Computed values

* interstitial H in amorphous In2O3, charge -1, with H bonded to In at 1.81 Å, In at 2.01 Å, and 2.62 Å from the nearest O: r2SCAN meta-GGA (remark: a learned potential made the glass; this method's wavenumbers just missed their lab check) highest H vibrational frequency in the harmonic approximation 1571 cm-1, QTAIM charge of H -0.43 e
* single hydrogen atom at an oxygen vacancy site in amorphous In-Ga-Zn oxide, cation ratio In:Ga:Zn = 4:1:1, H attached to both Zn (1.73 Å) and Ga (1.74 Å), 2.52 Å from the closest O, charge state q = -1: r2SCAN meta-GGA (remark: a learned potential made the glass; this method's wavenumbers just missed their lab check) highest H vibrational frequency in the harmonic approximation 1492 cm-1, QTAIM charge of H -0.51 e